Calculations on the (11 -1 1) face of Co (space group Fm-3m) (unreconstructed (100) vicinal) with RPBE on rescaled PBEsol geometries (remark: not checked against measurements) yield a surface energy per unit area of 2.26 J/m². Calculations on an N vacancy near the Si3N4/polar-Al0.25Ga0.75N interfaces (1.2 Å into amorphous Si3N4 from interface 1 (metal-polar Al0.25Ga0.75N(0001)/Si3N4)) with HSE (remark: one site in one model; this method missed its lab check) yield a thermodynamic charge transition level ε(+3/+1) referenced to the Al0.25Ga0.75N valence band maximum of 1.03 eV, a thermodynamic charge transition level ε(+1/0) referenced to the Al0.25Ga0.75N valence band maximum of 2.93 eV and a thermodynamic charge transition level ε(0/-1) referenced to the Al0.25Ga0.75N valence band maximum of 3.15 eV. Calculations on a surface Ir atom (bonded to 9 Ir, and to 2 C of the adsorbate; 0.2 Å above the adsorbate-free surface's top heavy atom) beside intact adsorbed Ir(acac)3 on bare Ir(111) (coverage 0.63 per nm²) with PBEsol ΔSCF on r2SCAN+rVV10 geometries (remark: its lab check passed, but had no case like this) yield an Ir 4f7/2 core-level binding energy (CLBE, Fermi-level reference, aligned to one measured peak) of 60.69 eV and a binding energy offset of the iridium 4f7/2 photoemission peak from the substrate's own peak of -0.12 eV. With DD-r2SCAN, we obtain for La-site Fe (Fe_La) in hexagonal La2O3 (space group P-3m1) (total spin moment of 7 μB in the +2 charge state and 6 μB in the +1 charge state) (remark: one vibration describes it poorly; the host also self-traps holes; such barriers missed their lab check, and real ones can be far lower) a Marcus barrier for hole capture in charge state +1 of 0.00 eV. Calculations on an O atom (bonded to 4 Zn; 2.78 Å from the defect) at interstitial H (charge -1; as H on metal; nearest metals Zn at 1.9 Å, In at 1.9 Å, Zn at 1.9 Å, Zn at 3.2 Å and Zn at 3.2 Å) in amorphous In-Zn mixed oxide with a molar In-to-Zn ratio of 1:2 with LAK on r2SCAN geometries (remark: such values missed their lab check; a learned potential made the glass; usually not the lowest form at this charge; includes a lasting rearrangement of the glass) yield a C_Q(¹⁷O) of 2.40 MHz. With ωB97M-V/C-PCM//B3LYP-D4, we obtain for aqueous Si–N bond breaking in Si(NH2)2(OH)–NH2 (model cluster for silicon nitride) by the HO2⁻ ion without breaking its O–O bond (3 additional explicit H₂O, etchant at 1 mol L⁻¹, associative reaction path) (remark: this method missed its lab check; the change with temperature is unreliable; ωB97M-V's Si-N barriers are far below those from measured etch rates) a log10 of the per-bond transition state theory rate in s⁻¹ at 80 °C in 1 M etchant of 5.4. Calculations on a Cd–Cd defect pair (Cd_Ga–Cd_Ga) in GaN (total spin moment of 1 μB in the -1 charge state and 0 μB in the -2 charge state) with DD-r2SCAN (remark: the pair isn't bound at some charges; from an extrapolated curve; such barriers missed their lab check, and real ones can be far lower) yield a classical hole-capture energy barrier from the crossing of the configuration-coordinate curves, initial charge -2 of 1.35 eV. Calculations on CH3OH* → CH3O* + H* on EtCp-precovered Rh(211) (1.7 EtCp/nm²) (cell cross-section 1.78 nm^2) with rev-vdW-DF2 (remark: this method missed its lab check on clean surfaces' barriers; the clean surface's cell may differ in width) yield a change in transition-state energy from the clean surface, with both energies relative to the gas of 0.11 eV. Calculations on an ordered alloy with Sn substituting for 1 of 8 Ge atoms in Ge (space group Fd-3m) (P-43m Ge7Sn cell, zero net charge, (111)[11-2] shear deformation with all other strains free to relax) with r²SCAN yield a τ_true(γ = 21%) of 5.15 GPa, a τ_true(γ = 24.5%) of 5.16 GPa, a τ_true(γ = 28%) of 5.25 GPa, a τ_true(γ = 31.5%) of 5.22 GPa and a τ_true(γ = 35%) of 5.06 GPa. Calculations on SiH3CH3* → SiH2CH3* + H* on Co/Si-terminated CoSi(100) with 2.6 acac per nm² (1.56 nm² cell, acac: acetylacetonate) with harmonic transition-state theory on RPBE//rev-vdW-DF2 (remark: any barrier to entering the layer is left out) yield a log10(sr) at 300 °C, with sr the reactive sticking coefficient without blocking by the layer of -11.9. Calculations on the reaction AlH(CH3)2* → AlH(CH3)* + CH3* on Al-terminated RuAl(100) precovered with 1.9 chd per nm² (1.61 nm² cell, chd: 1,3-cyclohexadiene) with RPBE//rev-vdW-DF2 yield an activation barrier relative to the adsorbed reactant of 0.90 eV, a reverse activation energy relative to the separately adsorbed products of 0.75 eV and a TS energy vs. gas-phase reactant of -0.12 eV. With HSE06 on r2SCAN+rVV10 geometries, we obtain for Zn-Sn co-doped wurtzite AlN with 25% Zn and 25% Sn on the cation sites (zero stress, one Al24Zn12Sn12N48 special quasirandom structure (SQS)) (remark: this method missed its lab check) a calculated Eg (counting any defect levels) of 1.74 eV. With r2SCAN with half a core hole, we obtain for an O atom (of a hydroxyl; neighbours Ga at 1.88 Å (which has 4 O), Ga at 1.91 Å (5 O); H at 0.997 Å; 1.0 Å from the defect) at interstitial H (charge +1; as a hydroxyl; nearest metals Ga at 2.5 Å, Ga at 2.6 Å, Ga at 2.6 Å, Ga at 2.7 Å and Ga at 3.3 Å) in amorphous Ga-Zn oxide (Ga:Zn = 5:1) (remark: such values missed their lab check; a learned potential made the glass; includes a lasting rearrangement of the glass) an O K-edge XANES onset shift (same atom, with defect minus without) of 0.90 eV and a shift in the center of gravity of the O K-edge absorption relative to the same atom without the defect of 1.36 eV. Calculations on the first transition state for Si-Ge bond cleavage by F⁻ in the SiGe cluster model Si(GeH3)(OH)2-GeH3 in water (6 further explicit waters, etchant at 1 mol/L, associative path; at this point: Si-F forms) with B3LYP-D4/C-PCM yield an internuclear distance of the scissile Si–Ge bond to the leaving group of 2.391 Å, an abs(ν_imag) of 138 cm^-1, a Si-F distance (forming bond) of 2.183 Å and an attack angle relative to the bond to the leaving group of 79 deg. With r2SCAN molecular dynamics, we obtain for the recoil ejection of S from the surface of initially bare Mo(110), then modified (added S: 3.6 per nm²) (kick along the outward normal to the S atom, which has 4 S-Mo bonds to the surface and is outermost, 0.84 nm² cell at 0 K, one trajectory after a recoil of 7.057 eV) a ΔE_pot at 8.44 fs of 1.28 eV, a ΔE_pot at 18.48 fs of 3.40 eV, a ΔE_pot at 31.91 fs of 5.16 eV, a ΔE_pot at 47.54 fs of 5.86 eV, a ΔE_pot at 71.92 fs of 6.38 eV and a ΔE_pot at 101.64 fs of 6.61 eV. Calculations on an α-In2Se3-type monolayer of AlGaSe2Te with Se-Al-Te-Ga-Se stacking from the bottom (relaxed from a polar seed structure with metal-anion tetrahedra below and octahedra above) with r²SCAN (remark: not checked against measurements; the polar form is unstable; another form is lower than the polar one) yield an a of 3.871 Å, a separation of the two outermost atomic planes of 6.61 Å, a middle-anion height above the mean metal plane of 0.361 Å, an out-of-plane polarization P_2D (positive upward) of -11.81 pC/m and an electrostatic potential offset of the upper vacuum from the lower vacuum of -1.334 V. Calculations on Sc-site W (W_Sc) in ScAl (space group Pm-3m) with r²SCAN yield a Bader charge on W of -2.57 e, a W magnetic moment of 0 Bohr magnetons, a trace of the relaxation volume tensor of -6.7 Å³, a minimum W-Al distance of 2.64 Å and a minimum W-Sc distance of 3.06 Å. With r²SCAN, we obtain for an In atom (bonded to 6 O at 2.04 to 2.32 Å) in amorphous In-Ga-Zn oxide (In:Ga:Zn = 3:2:1) (defect-free, quenched sample 8) (remark: such values missed their lab check, which had only other elements; a learned potential made the glass) a ¹¹⁵In C_Q of -286 MHz and an electric-field-gradient (EFG) asymmetry η of 0.76. With HISS + transition-state theory with a kT/h prefactor, we obtain for an O vacancy near the interface of SiO2 on the polar faces of 4H-SiC (model 3) (0.6 Å into the amorphous SiO2 from interface 2, the C face, (000-1), of 4H-SiC against SiO2, total charge 0, reaction: Si-C + H2O → Si-OH + H-C) (remark: one path at one site in one model; the bonds that change differ from those named; may include a change elsewhere in the stack; not checked against measurements) a common logarithm of the forward rate coefficient in s⁻¹, with zero-point correction, at 125 °C of -25.6, a common logarithm of the forward rate coefficient in s⁻¹, with zero-point correction, at 400 °C of -9.6, a decadic logarithm of the ZPVE-corrected rate constant of the reverse reaction in s⁻¹ at 125 °C of -28.0 and a decadic logarithm of the ZPVE-corrected rate constant of the reverse reaction in s⁻¹ at 400 °C of -11.1. With RPBE on rescaled r2SCAN geometries, we obtain for a free-standing (110) slab, 0.22 nm thick, of Ru2Al3 (space group I4/mmm) (1-atomic-layer slab, [1-1-1] transport direction, 300 K) (remark: not checked against measurements) a ballistic conductance per unit width for a Fermi level shift of -0.2 eV of 2.63 G₀/nm, a ballistic conductance per unit width for a Fermi level shift of -0.1 eV of 2.55 G₀/nm, a ballistic conductance per unit width for a Fermi level shift of +0.1 eV of 2.24 G₀/nm and a ballistic conductance per unit width for a Fermi level shift of +0.2 eV of 2.09 G₀/nm. With one-shot HSE06 on r2SCAN+rVV10 orbitals and geometries, we obtain for a free-standing Hf0.5Zr0.5O2 slab (parent phase: polar orthorhombic Pca21, orientation: (101), cation layers: 8) (c-axis polarization, alternating hafnium and zirconium planes, NH3 uptake of 1 per 37 Å² per side) (remark: not checked against measurements; it may have no barrier to the lower form; sensitive to the arrangement of H; only metastable; the k-mesh can miss a band edge) an IP of the P+ surface of 4.68 eV, an ionization energy (IE) at the face with negative polarization charge of 6.57 eV, an electron affinity of the positive polar surface of 1.04 eV, an Eea (negatively polarised face) of 2.92 eV and a calculated Eg (counting any surface states) of 3.65 eV. With r²SCAN, we obtain for Ag migration by the interstitial mechanism in HfSiO4 (space group I41/amd) (path: the lowest for long-range travel along one line, charge 0) (remark: a rival form or path lies close; the supercell may bias an open shell's anisotropy; not checked against measurements) an activation energy for migration under hydrostatic strain, volume change -1.5% of 0.064 eV, a migration energy at +2% biaxial strain in the (001) plane of 0.146 eV and a migration energy at -1% strain under uniaxial stress along [100], most favorable orientation of 0.103 eV. With r2SCAN ΔSCF on r2SCAN+rVV10 geometries, we obtain for a C atom (in a molecule with no bond to the surface; bonded to 3 H and C) of intact adsorbed Si(nPr)(OMe)3 on (0001) face of beta-Si3N4 bearing 6.0 NH2 and 6.0 NH species per square nanometre (adsorbed at an areal density of 0.67/nm²) (remark: its lab check passed, but had no case like this) a C 1s core-level binding energy (CLBE, from the surface's pre-adsorption vacuum level, aligned to one measured peak) of 289.37 eV. With PBEsol + Kubo-Greenwood, we obtain for randomly distributed substitutional Ga on Si sites in CoSi2 (space group Fm-3m) (concentration 4% on the silicon sublattice, 2.9 per 100 sites overall, frozen ions, orientationally averaged) (remark: the extrapolation to zero broadening is over 20% unsure) a residual electrical resistivity of 4.2 μΩ-cm and a concentration-normalised residual resistivity of the defects of 1.4 μΩ cm per % of sites. With collision-limit rate theory on ωB97M-V//ωB97X-D3(BJ), we obtain for the gas-phase abstraction Hf(CH3O)4 + Br → Hf(CH3O)3(HCHO) + HBr (remark: not checked against measurements; no saddle was found, and the real rate may be far lower) a log10 of an upper bound on the high-pressure-limit rate coefficient in cm³ molecule⁻¹ s⁻¹ at 100 °C of -11.1, a log10 of an upper bound on the high-pressure-limit rate coefficient in cm³ molecule⁻¹ s⁻¹ at 200 °C of -10.1, a log10 of an upper bound on the high-pressure-limit rate coefficient in cm³ molecule⁻¹ s⁻¹ at 300 °C of -9.7 and a log10 of an upper bound on the high-pressure-limit rate coefficient in cm³ molecule⁻¹ s⁻¹ at 400 °C of -9.5. With HSE, we obtain for N on O's site near the interface of amorphous HfO2 on amorphous InGaZn4O7 (2.7 Å into the amorphous InGaZn4O7 from interface 1) (remark: one site in one model; the glass itself may hold the carrier; includes a wider rearrangement of the stack; an unsure charge correction; its depth differs with its charge; this method missed its lab check) a +5/+4 CTL referenced to the VBM of amorphous InGaZn4O7 of 1.75 eV, a +4/0 CTL referenced to the VBM of amorphous InGaZn4O7 of 2.20 eV and a +4/-1 CTL referenced to the VBM of amorphous InGaZn4O7 of 2.15 eV. Calculations on a Mg–H defect pair (Mg_Hf–H_i) in baddeleyite-type HfO2 (total spin moment of 1 μB in the 0 charge state and 0 μB in the -1 charge state) with HISS (remark: one charge is never the lowest (negative U); such values missed their lab check) yield a photon energy of vertical emission on electron capture at charge 0, if radiative of 3.63 eV. With r²SCAN, we obtain for an In atom (bonded to 5 O at 2.07 to 2.28 Å) in amorphous 3:1:1 indium-gallium-zinc oxide (pristine structure from quench run 5) (remark: such values missed their lab check, which had only other elements; a learned potential made the glass) a ¹¹⁵In C_Q of 171 MHz and an electric-field-gradient (EFG) asymmetry η of 0.43. With GGA-PBEsol, we obtain for the band of the O-H stretch of OH bonded to Hf (the 2nd highest in wavenumber of 3 such; one mode per cell) at the reacting site after the step O-Hf(NEtMe)(OH)2* + H2O → O-Hf(OH)3* + HNEtMe (earlier: Hf(NEtMe)4 binds at O-H and loses NEtMe as HNEtMe, then H2O replaces the grafted group's NEtMe with OH, releasing HNEtMe (twice)) on OH-terminated α-cristobalite SiO2(101) with 4.9 single Si-OH groups per nm² (supercell cross-section 1.6 nm²) (remark: the product may have lower forms) a ⟨d⟩ of the stretching bonds of 0.969 Å. With HSE, we obtain for an O vacancy with added H near the interface of Al2O3 on As-terminated In0.5Ga0.5As(001) (1.8 Å into the amorphous Al2O3 from interface 1, the upper As-terminated (001) face of In0.5Ga0.5As against Al2O3) (remark: one site in one model; shallow levels aren't counted) a charge state stable throughout the band gap of In0.5Ga0.5As of 1 e. With LAK ΔSCF on r2SCAN geometries, we obtain for an O atom (bonded to 2 Hf at 2.03 to 2.16 Å and 1 Zr at 2.05 Å; 2.9 Å from the defect's centre; 4.2 Å into the orthorhombic Hf0.5Zr0.5O2 from the electrode's outer plane that the polarization points away from) at Al on Zr's site (3.1 Å into the orthorhombic Hf0.5Zr0.5O2 from the electrode's outer plane that the polarization points away from) in a stack of TiN(111)/Hf0.5Zr0.5O2 (orthorhombic)/TiN(111) + 5.6 O/nm² (remark: atoms' shifts narrowly missed their lab check; one small model of the interface; the oxide has a head-to-head domain wall; the oxide's binding energies are probably too high) an O 1s XPS peak position in binding energy (EF = 0, calibrated to one measured peak) of 531.20 eV. With a mean-field microkinetic model on rev-vdW-DF2 (worse than guessing on published processes), we obtain for thermal ALD of NiSi on Ni/Si-terminated NiSi(111) using Ni(CO)4 and then SiH3CH3 (doses: 10 Pa for 2 s then 100 Pa for 10 s, with 5 s purges) (remark: this model missed its lab check; growth from the precursor alone may be false; the model has no sink for the precursor's carbon, so any that stays limits growth; saturation is unsure, as dense layers rebuild the surface; no growth of NiSi, with solid C favoured; that may be false, as this functional puts deposition too far uphill) a net Ni GPC at 300 °C of 0.00 atoms/nm² and a net Si GPC at 300 °C of 0.011 atoms/nm².